Computed values

Task: estimate the MS-B86bl result for ZrCoNi₂Al₄ (space group P4/mmm).
Answer: density of states N(E) averaged over approximately E_F ± 0.2 eV 0.494 states/eV per atom

Task: estimate the PBEsol+SOC result for Rh₂Co₃ (space group I4/mmm).
Answer: density of states N(E) averaged over approximately E_F ± 0.2 eV 1.345 states/eV per atom, maximum spin magnetic moment on a single atom 1.655 μB and largest magnitude of the atomic orbital moment μ_L 0.068 μB

Task: estimate the MVS result for TiS (space group P6̄m2).
Answer: density of states N(E) averaged over approximately E_F ± 0.2 eV 0.158 states/eV per atom and Fermi-surface average of v_F 2.496 10⁵ m/s

Task: estimate the OFR2 result for Pt₂Si₃ (space group P6₃/mmc) (under uniaxial strain of +1% in the [112̄0] direction).
Answer: density of states N(E) averaged over approximately E_F ± 0.2 eV 0.286 states/eV per atom

Q: What does LDA give for Zr2Ti2Au (space group Cmmm)?
A: The density of states N(E) averaged over approximately E_F ± 0.2 eV is 1.150 states/eV per atom.

Q: What does EV93 give for MgCo₂ (space group Fd3̄m) (two-up, two-down spin sequence)?
A: The density of states N(E) averaged over approximately E_F ± 0.2 eV is 1.552 states/eV per atom and the maximum spin magnetic moment on a single atom is 0.691 μB.

Task: estimate the r²SCAN result for Ni₃CoSn₃ (space group Cm).
Answer: density of states N(E) averaged over approximately E_F ± 0.2 eV 0.551 states/eV per atom, spin polarization around the Fermi energy -14.66 % and maximum spin magnetic moment on a single atom 1.695 μB

Task: estimate the r²SCAN result for ordered Sr₀.₅Ca₀.₅CdO₂ (space group I4/mmm).
Answer: density of states N(E) averaged over approximately E_F ± 0.2 eV 0.068 states/eV per atom